Calculated properties

CrAs₃O₆ [Ima2] was studied in r2SCAN+U, where its volume per atom equals 14 Å³/atom. Within DFT-r2SCAN, PtZr [Cm] (nonmagnetic calculation) is found to have a D_calc of 12.42 g/cm3, an E_coh per atom of 6.89 eV/atom and a total DOS at the Fermi energy of 0.384 per eV per atom. CuLa₃O₅Cl [P4/nmm] was studied in r2SCAN+rVV10, where its volume per atom equals 16 Å³/atom. Ac₂BaP₂ [P4/nmm] was studied in DFT-r2SCAN, where its largest atomic magnetic moment equals 0.09 μ_B, its spontaneous magnetization equals 0.01 T, its magnitude of the spin polarisation of the Fermi-level density of states equals 11 % and its energetic preference for ferromagnetism over the lowest-lying alternative ordering equals 112.7 meV per magnetic atom. RuNiLaBaO₆ [Cm] was studied in r2SCAN+U, where its theoretical bandgap energy equals 1.4 eV. Within DFT-r2SCAN, LiTlF4 [I41/a] is found to have a D_calc of 6.75 g/cm3, a decomposition energy (negative if stable) of -35 meV per atom and an E_coh per atom of 3.63 eV/atom. Within r2SCAN+rVV10, BiRbSe₂ [R-3m] is found to have a volume per atom of 32 Å³/atom. AgSeS₂ [C2] was studied in DFT-PBE, where its heat of formation equals 0.1 eV/atom. Within DFT-r2SCAN, ZnTcF6 [R-3] is found to have a D_calc of 4.48 g/cm3, a decomposition energy (negative if stable) of -72 meV per atom and an E_coh per atom of 4.15 eV/atom. UB₂N [R-3m] was studied in DFT-r2SCAN, where its heat of formation equals -0.8 eV/atom. Within a test of r2SCAN+U's magnetic order (no splitting calculated), MnCoLi₃O₅ [C2/m] is found to have a mean altermagnetic spin-splitting energy calculated with the HSE06 hybrid functional of 0.000 eV. Within DFT-PBE, ReP₂ [Pnnm] is found to have a volume per atom of 15 Å³/atom.